Computed values

According to r²SCAN+rVV10//rev-vdW-DF2, the reaction Ru(CH3)Cp(CO)2(g) + 8 CH3CH(CH3)OH(g) → Ru(s) + 8 CH3C(CH2)OH(g) + 2 CO(g) + 6 CH4(g) (remark: this method missed its lab check, putting depositions too far uphill) has an electronic reaction energy of 5.13 eV, a reaction free energy with each gas at 1 bar (200 °C) of -0.56 eV, a reaction free energy with each gas at 1 bar (300 °C) of -1.59 eV and a reaction free energy with each gas at 1 bar (400 °C) of -2.62 eV.
According to optB88-vdW//rev-vdW-DF2, the reaction MoOF4(g) + 7/4 chd(g) → Mo(s) + 5/3 C6H6(g) + 1/2 CO2(g) + 4 HF(g) (chd: 1,3-cyclohexadiene) (remark: this method missed its lab check, putting depositions too far uphill) has an electronic reaction energy of 1.67 eV, a reaction free energy with each gas at 1 bar (200 °C) of -0.58 eV, a reaction free energy with each gas at 1 bar (300 °C) of -1.02 eV and a reaction free energy with each gas at 1 bar (400 °C) of -1.46 eV.
According to r²SCAN+rVV10//rev-vdW-DF2, the reaction Rh(acac)3(g) + 6 chd(g) → Rh(s) + 11/2 C6H6(g) + 6 CH3C(CH2)OH(g) (acac: acetylacetonate, chd: 1,3-cyclohexadiene) (remark: this method missed its lab check, putting depositions too far uphill) has an electronic reaction energy of -0.70 eV, a reaction free energy with each gas at 1 bar (200 °C) of -4.43 eV, a reaction free energy with each gas at 1 bar (300 °C) of -5.15 eV and a reaction free energy with each gas at 1 bar (400 °C) of -5.88 eV.
According to r²SCAN+rVV10//rev-vdW-DF2, the reaction IrF6(g) + 3/4 Si2H6(g) → Ir(s) + 3/2 SiF4(g) + 9/4 H2(g) (remark: this method missed its lab check, putting depositions too far uphill) has an electronic reaction energy of -14.30 eV, a reaction free energy with each gas at 1 bar (200 °C) of -15.34 eV, a reaction free energy with each gas at 1 bar (300 °C) of -15.54 eV and a reaction free energy with each gas at 1 bar (400 °C) of -15.74 eV.